DFT results

Compound & Space group & Case & Theory & Remark & Result \\
\hline
Cu9Zn2Ge & P4/mmm & Al substituting for Zn, 1 in 8 & SG4 & - & electronic density of states near the Fermi level (within about 0.4 eV) 0.291 states/eV per atom \\
Ga6Sr & No. 123 & neutral interstitial strontium, periodic cell with 28 atoms & DFT-PBEsol & - & electronic density of states near the Fermi level (within about 0.4 eV) 0.281 states/eV per atom \\
Nb3Rh & Pm-3n & Sb substituting for Nb, 1 in 24 & hybrid DFT (HSE06) & - & electronic density of states near the Fermi level (within about 0.4 eV) 0.560 states/eV per atom \\
AlNbW2 & No. 71 & - & hybrid DFT (HSE06) & - & electronic density of states near the Fermi level (within about 0.4 eV) 0.724 states/eV per atom \\
AgS3Ta & No. 63 & - & optB88-vdW & - & electronic density of states near the Fermi level (within about 0.4 eV) 0.057 states/eV per atom \\
La5Si2Te & No. 69 & - & DFT-PBEsol & - & electronic density of states near the Fermi level (within about 0.4 eV) 1.211 states/eV per atom \\
C2Ge5PSi6Sn2 & No. 1 & near configuration & mBEEF & - & electronic density of states near the Fermi level (within about 0.4 eV) 0.141 states/eV per atom \\
Al7AuSr2 & No. 99 & neutral interstitial strontium, periodic cell with 40 atoms & OFR2 & - & electronic density of states near the Fermi level (within about 0.4 eV) 0.301 states/eV per atom \\
Rh3Sn5Y2 & No. 36 & - & rev-vdW-DF2 & - & electronic density of states near the Fermi level (within about 0.4 eV) 0.447 states/eV per atom \\
Co2Ge & No. 129 & - & WC & - & electronic density of states near the Fermi level (within about 0.4 eV) 1.115 states/eV per atom; spin polarisation in the vicinity of the Fermi level -60.66 %; highest spin magnetic moment among all atomic sites 0.978 μB \\
MoNb2S8Ta & No. 187 & - & DFT (LDA) & - & electronic density of states near the Fermi level (within about 0.4 eV) 0.537 states/eV per atom; highest spin magnetic moment among all atomic sites 0.000 μB \\
Cu3In & P63/mmc & - & SG4 & - & electronic density of states near the Fermi level (within about 0.4 eV) 0.318 states/eV per atom \\
Fe8ScTi3 & No. 160 & - & DFT (r2SCAN) & doubtful & electronic density of states near the Fermi level (within about 0.4 eV) 0.559 states/eV per atom; spin polarisation in the vicinity of the Fermi level -12.49 %; highest spin magnetic moment among all atomic sites 2.534 μB \\
InOSr3 & No. 221 & neutral oxygen vacancy, periodic cell with 40 atoms & DFT (r2SCAN) & - & electronic density of states near the Fermi level (within about 0.4 eV) 0.659 states/eV per atom \\
Pd7Pt2 & No. 189 & neutral platinum vacancy, periodic cell with 27 atoms & r²SCAN+SOC & - & electronic density of states near the Fermi level (within about 0.4 eV) 1.519 states/eV per atom \\
InSb-IV & No. 63 & molybdenum-on-indium substitution (site 1 of 2), sublattice concentration 1/12 & DFT (LDA) & - & electronic density of states near the Fermi level (within about 0.4 eV) 0.457 states/eV per atom; spin polarisation in the vicinity of the Fermi level 2.59 %; M_tot per cell 1.827 μB; highest spin magnetic moment among all atomic sites 1.716 μB \\
YRh4B4 & P42/nmc & - & rev-vdW-DF2 & - & electronic density of states near the Fermi level (within about 0.4 eV) 0.419 states/eV per atom \\
FeTi3 & No. 63 & - & DFT-PBEsol & - & electronic density of states near the Fermi level (within about 0.4 eV) 1.310 states/eV per atom \\
C2Hf2N3Ti3 & No. 166 & tin-on-hafnium substitution, sublattice concentration 1/8 & SCAN+rVV10 & - & electronic density of states near the Fermi level (within about 0.4 eV) 0.325 states/eV per atom \\
CuMg3Pd & No. 63 & - & hybrid DFT (HSE06) & - & electronic density of states near the Fermi level (within about 0.4 eV) 0.278 states/eV per atom \\
TiVSi4 & C2/m & - & DFT-PBEsol & doubtful: it relaxed to a cell whose proportions differ from the given one's by over 8% & electronic density of states near the Fermi level (within about 0.4 eV) 0.478 states/eV per atom \\
Al3Co2Nb & No. 123 & - & hybrid DFT (HSE06) & - & electronic density of states near the Fermi level (within about 0.4 eV) 0.335 states/eV per atom \\
BaBiPt & No. 194 & (11-20) face, slab thickness = 7.0 Å & DFT (r2SCAN) & - & electronic density of states near the Fermi level (within about 0.4 eV) 0.991 states/eV per atom \\
Y2NbIr3 & P63/mmc & - & rVV10 & - & electronic density of states near the Fermi level (within about 0.4 eV) 0.697 states/eV per atom \\
Nb3GaC & Cmcm & neutral Nb vacancy (15-fold site), 30-atom cell & DFT-PBEsol & - & electronic density of states near the Fermi level (within about 0.4 eV) 0.517 states/eV per atom \\
CuAsSe & Pnma & neutral Cu interstitial, 24-atom cell & DFT (r2SCAN) & - & electronic density of states near the Fermi level (within about 0.4 eV) 0.147 states/eV per atom \\
SrRh2Zn2 & I4/mmm & neutral Zn-on-Rh antisite (4-fold site), 30-atom cell & r²SCAN+SOC & - & electronic density of states near the Fermi level (within about 0.4 eV) 0.464 states/eV per atom \\
Hf5N2 & No. 2 & bismuth-on-hafnium substitution (site 3 of 3), sublattice concentration 1/20 & DFT (r2SCAN) & - & electronic density of states near the Fermi level (within about 0.4 eV) 0.512 states/eV per atom \\
Ag15AuIn4 & No. 123 & - & DFT-PBEsol & - & electronic density of states near the Fermi level (within about 0.4 eV) 0.297 states/eV per atom \\
HfSe6TaZr & No. 156 & niobium-on-tantalum substitution, sublattice concentration 1/4 & r²SCAN+D3(BJ) & - & electronic density of states near the Fermi level (within about 0.4 eV) 0.272 states/eV per atom \\
Ge2SbSe2Te & No. 6 & - & rVV10 & - & electronic density of states near the Fermi level (within about 0.4 eV) 0.250 states/eV per atom; formation energy referenced to the P21/m phases of Ge2SbSe3 and Ge2SbTe3 12.93 meV per atom \\
AuCoSn2 & No. 164 & copper-on-gold substitution, dopant: Cu, 25% & optB86b-vdW & - & electronic density of states near the Fermi level (within about 0.4 eV) 0.622 states/eV per atom \\